Simulation summary

Zn<sub>3</sub>Ta<sub>2</sub>O<sub>8</sub> in C2/c, Cr<sub>Ta</sub>, substitution level 1/4 / r²SCAN (remark: doubtful) / substitution energy 4.97 eV
La<sub>6</sub>MoO<sub>12</sub> in R-3 / RS-DDH / calculated maximum gap around the Fermi energy 4.434 eV / calculated highest occupied to lowest unoccupied eigenvalue gap 4.434 eV
ordered In<sub>0.375</sub>Ga<sub>0.5</sub>Al<sub>0.125</sub>Sb in Pm, Ge<sub>Sb</sub> (site 1 of 8), substitution level 1/16 / r²SCAN / unit-cell parameter a 7.708 Å / lattice constant b 4.395 Å / c 14.76 Å / ⟨d<sub>NN</sub>⟩ (dopant site, 4-fold coordination) 2.546 Å / change in cell volume per atom -1.417 %
W<sub>6</sub>Mo<sub>3</sub>Cr<sub>3</sub>C<sub>7</sub>N<sub>5</sub> in P1 / HSE / calculated electronic band gap 0.00 eV
Mn in P6<sub>3</sub>/mmc, neutral Vac<sub>Mn</sub> (site 2 of 2), 36-atom supercell, elemental reference states / GGA-PBEsol / E<sub>f</sub> 2.81 eV
BaAu<sub>3</sub>TlIn<sub>2</sub> in Pm / GGA-PBEsol / density of states within about 0.4 eV of the Fermi energy 0.391 states/eV per atom / highest Gamma-point phonon wavenumber of the calculated cell 148.1 cm^-1 / energy of mixing ΔE<sub>mix</sub> (reference states: BaAu<sub>3</sub>In<sub>3</sub> and BaAu<sub>3</sub>Tl<sub>3</sub>, both in space group Pmmn) 2.287 meV per atom / ν<sub>H</sub> 0.352 / longitudinal acoustic velocity (polycrystalline average) 2.895 km s⁻¹ / polycrystalline shear wave velocity 1.384 km s⁻¹
HfVF<sub>6</sub> in Fm-3m, Cl<sub>F</sub>, 4.17% Cl doping / GGA-PBEsol / net μ<sub>spin</sub> per cell 12 μB / largest local magnetic moment (spin contribution) 2.303 μB
BeAg2GeSe4 in I-4, #82, As substituting for Se, 1 out of 16 / r²SCAN / unit-cell parameter a 5.926 Å / c 10.46 Å / ⟨d<sub>NN</sub>⟩ (dopant site, 4-fold coordination) 2.426 Å / change in cell volume per atom -0.256 %
SrNi4P2, (001) film, about 9 Å thick (on the ordered crystal's own axes) / LDA / work function Φ 3.50 eV
InHBr in C2/m, (001) surface, 8.9 Å film / GGA-PBEsol / geometric slab thickness excluding atomic radii 7.025 Å / shortest interatomic distance 0.763 Å
chalcopyrite AgAlTe<sub>2</sub>, Mo<sub>Ag</sub>, substitution level 1/8 / SevenNet-l3i5+D3(BJ) (machine-learned potential) / substitution energy 2.96 eV
La<sub>3</sub>Pt<sub>2</sub>CuIn<sub>3</sub> in P31m, Gd<sub>La</sub>, substitution level 1/9 / GGA-PBEsol / unit-cell parameter a 7.682 Å / c 4.008 Å / ⟨d<sub>NN</sub>⟩ (dopant site, 11-fold coordination) 3.212 Å / change in cell volume per atom -0.858 %